Formula	Space group	Theory	Result
Sc₈Ge₃Se₄S	R-3m, rhombohedral	r²SCAN	mean Bader atomic volume of scandium 11.4 Å^3; mean Bader atomic volume of germanium 30.0 Å^3; mean Bader atomic volume of selenium 29.8 Å^3; mean Bader atomic volume of sulfur 26.6 Å^3
BiScGeO₅	C2/c, monoclinic	r²SCAN	crystallographic density D_x 6.36 g/cm³
Sr₃Rh₄Bi₄	I-43m, cubic	r2SCAN+rVV10	mean Bader atomic volume of strontium 21.1 Å^3; mean Bader atomic volume of rhodium 22.0 Å^3; mean Bader atomic volume of bismuth 33.0 Å^3
lanthanum pentaborate (LaB₅O₉)	P2₁/c, monoclinic	r²SCAN	hole effective mass at 5° from the a axis 4.7 m_e; hole effective mass at 5° from the normal to the ab plane 12 m_e; hole effective mass along b 14 m_e